Calculated properties

Calculations on Mg_Si–F_i in 4H-SiC (in its lowest form at each charge) with HSE06 (remark: the spin is unsure; not checked against measurements) yield an ε(+1/0) − E_VBM at ΔV/V = -1.5% (hydrostatic) of 0.544 eV, an ε(+1/0) − E_VBM at ΔV/V = +1.5% (hydrostatic) of 0.536 eV, an ε(+1/0) − E_VBM at -2% biaxial (001) strain of 0.531 eV, an ε(+1/0) − E_VBM at +2% biaxial (001) strain of 0.397 eV, a (+1/0) charge transition level above the VBM at -1% strain under uniaxial stress along [100], most favorable defect orientation of 0.477 eV and a (+1/0) charge transition level above the VBM at +1% strain under uniaxial stress along [100], most favorable defect orientation of 0.477 eV.

With HSE06, we obtain for F on O's site next to Zn on In's site in bixbyite In2O3 [Ia-3] (in its lowest form at each charge) (remark: the supercell may bias an open shell's anisotropy; not checked against measurements) an ε(+1/0) − E_VBM at ΔV/V = -1.5% (hydrostatic) of 0.508 eV, an ε(+1/0) − E_VBM at ΔV/V = +1.5% (hydrostatic) of 0.504 eV, a (+1/0) transition level above the valence band maximum under -2% biaxial (001) in-plane strain, for the lowest-energy orientation of 0.566 eV, a (+1/0) transition level above the valence band maximum under +2% biaxial (001) in-plane strain, for the lowest-energy orientation of 0.537 eV, a (+1/0) charge transition level above the VBM at -1% strain under uniaxial stress along [110], most favorable defect orientation of 0.542 eV and a (+1/0) charge transition level above the VBM at +1% strain under uniaxial stress along [110], most favorable defect orientation of 0.515 eV.

With HSE06, we obtain for Au_Si–O_i in Si (in its lowest form at each charge) an ε(0/-1) − E_VBM at ΔV/V = -1.5% (hydrostatic) of 0.718 eV, an ε(0/-1) − E_VBM at ΔV/V = +1.5% (hydrostatic) of 0.728 eV, a (0/-1) transition level above the valence band maximum under -2% biaxial (001) in-plane strain, for the lowest-energy orientation of 0.708 eV, a (0/-1) transition level above the valence band maximum under +2% biaxial (001) in-plane strain, for the lowest-energy orientation of 0.540 eV, a (0/-1) charge transition level above the VBM at -1% strain under uniaxial stress along [110], most favorable defect orientation of 0.622 eV and a (0/-1) charge transition level above the VBM at +1% strain under uniaxial stress along [110], most favorable defect orientation of 0.698 eV.

With HSE06, we obtain for interstitial N in zinc-blende GaAs [F-43m] (in its lowest form at each charge) (remark: the spin is unsure) an ε(+1/0) − E_VBM at ΔV/V = -1.5% (hydrostatic) of 0.056 eV, an ε(+1/0) − E_VBM at ΔV/V = +1.5% (hydrostatic) of 0.074 eV, a (+1/0) transition level above the valence band maximum under -2% biaxial (001) in-plane strain, for the lowest-energy orientation of 0.026 eV, a (+1/0) charge transition level above the VBM at -1% strain under uniaxial stress along [110], most favorable defect orientation of 0.031 eV and a (+1/0) charge transition level above the VBM at +1% strain under uniaxial stress along [110], most favorable defect orientation of 0.042 eV.

Calculations on Mg on C's site next to interstitial H in C [Fd-3m] (in its lowest form at each charge) with HSE06 (remark: the spin is unsure) yield an ε(+1/0) − E_VBM at ΔV/V = -1.5% (hydrostatic) of 1.144 eV, an ε(+1/0) − E_VBM at ΔV/V = +1.5% (hydrostatic) of 1.171 eV, a (+1/0) transition level above the valence band maximum under +2% biaxial (001) in-plane strain, for the lowest-energy orientation of 0.866 eV, a (+1/0) charge transition level above the VBM at -1% strain under uniaxial stress along [110], most favorable defect orientation of 1.044 eV and a (+1/0) charge transition level above the VBM at +1% strain under uniaxial stress along [110], most favorable defect orientation of 1.065 eV.

Calculations on Cl on O's site next to Cl on O's site in alpha-Al2O3 [R-3c] (in its lowest form at each charge) with HSE06 (remark: not checked against measurements) yield an ε(+2/0) − E_VBM at ΔV/V = -1.5% (hydrostatic) of 7.179 eV, an ε(+2/0) − E_VBM at ΔV/V = +1.5% (hydrostatic) of 7.011 eV, an ε(+2/0) − E_VBM at -2% biaxial (001) strain of 7.371 eV, an ε(+2/0) − E_VBM at +2% biaxial (001) strain of 6.577 eV, a (+2/0) charge transition level above the VBM at -1% strain under uniaxial stress along [100], most favorable defect orientation of 7.141 eV and a (+2/0) charge transition level above the VBM at +1% strain under uniaxial stress along [100], most favorable defect orientation of 7.007 eV.

Calculations on a Sc_Y center in cubic Y2O3 [#206] (in its lowest form at each charge) with HSE06 (remark: the supercell may bias an open shell's anisotropy; not checked against measurements) yield an ε(0/-1) − E_VBM at ΔV/V = -1.5% (hydrostatic) of 5.488 eV, an ε(0/-1) − E_VBM at ΔV/V = +1.5% (hydrostatic) of 5.394 eV, a (0/-1) transition level above the valence band maximum under -2% biaxial (001) in-plane strain, for the lowest-energy orientation of 5.479 eV, a (0/-1) transition level above the valence band maximum under +2% biaxial (001) in-plane strain, for the lowest-energy orientation of 5.327 eV, a (0/-1) charge transition level above the VBM at -1% strain under uniaxial stress along [110], most favorable defect orientation of 5.438 eV and a (0/-1) charge transition level above the VBM at +1% strain under uniaxial stress along [110], most favorable defect orientation of 5.409 eV.

Calculations on Cd_Ga–v_N in GaN (in its lowest form at each charge) with HSE06 (remark: not checked against measurements) yield an ε(+2/0) − E_VBM at ΔV/V = -1.5% (hydrostatic) of 0.523 eV, an ε(+2/0) − E_VBM at ΔV/V = +1.5% (hydrostatic) of 0.746 eV, an ε(+2/0) − E_VBM at -2% biaxial (001) strain of 0.341 eV, an ε(+2/0) − E_VBM at +2% biaxial (001) strain of 0.802 eV, a (+2/0) charge transition level above the VBM at -1% strain under uniaxial stress along [100], most favorable defect orientation of 0.552 eV and a (+2/0) charge transition level above the VBM at +1% strain under uniaxial stress along [100], most favorable defect orientation of 0.659 eV.

Calculations on Mg on Hf's site next to Sc on Hf's site in HfZrO4 [Pc] (an ordered alloy, in its lowest form at each charge) with HSE06 (remark: the pair may not be bound; its two charges lie on unlike sites or axes; not checked against measurements) yield an ε(-1/-3) − E_VBM at ΔV/V = -1.5% (hydrostatic) of 1.689 eV, an ε(-1/-3) − E_VBM at ΔV/V = +1.5% (hydrostatic) of 1.663 eV, an ε(-1/-3) − E_VBM at -2% biaxial (001) strain of 1.739 eV, an ε(-1/-3) − E_VBM at +2% biaxial (001) strain of 1.615 eV, an ε(-1/-3) − E_VBM under [100] uniaxial stress at -1% strain of 1.687 eV and an ε(-1/-3) − E_VBM under [100] uniaxial stress at +1% strain of 1.660 eV.

Calculations on C on O's site next to Fe on Ga's site in beta-Ga2O3 [C2/m] (in its lowest form at each charge) with HSE06 (remark: the pair may not be bound; the supercell may bias an open shell's anisotropy; not checked against measurements) yield an ε(0/-1) − E_VBM at ΔV/V = -1.5% (hydrostatic) of 3.429 eV, an ε(0/-1) − E_VBM at ΔV/V = +1.5% (hydrostatic) of 3.422 eV, an ε(0/-1) − E_VBM at -2% biaxial (001) strain of 3.195 eV, an ε(0/-1) − E_VBM at +2% biaxial (001) strain of 3.498 eV, an ε(0/-1) − E_VBM under [100] uniaxial stress at -1% strain of 3.350 eV and an ε(0/-1) − E_VBM under [100] uniaxial stress at +1% strain of 3.496 eV.